slab model of the monoclinic ZrO<sub>2</sub> (110) surface (P21/c, free-standing, 8 cation layers), H<sub>2</sub>O uptake: 2 per 39 Å² per face / one-shot HSE06 on r2SCAN+rVV10 orbitals and geometries (remark: the same calculation in r2SCAN+rVV10 missed its lab check) / surface energy (mean of both faces, relative to the crystal and free H2O at 0 K) 0.17 J/m² / energy change from the bare film (per H2O taken up, negative if favorable) -1.447 eV
substrate-free Hf<sub>0.5</sub>Zr<sub>0.5</sub>O<sub>2</sub> film 12 cation layers thick, cut parallel to the (112) plane of the tetragonal P42/nmc crystal, indices in the a, b, c = 3.6, 3.6, 5.2 Å setting, Hf/Zr alternating plane by plane, adsorbate-free / one-shot HSE06 on r2SCAN+rVV10 orbitals and geometries (remark: not checked against measurements; it may have no barrier to the lower form; only metastable) / surface energy (mean of both faces) 1.52 J/m² / energy relative to the bulk monoclinic (P21/c) phase 416.8 meV per cation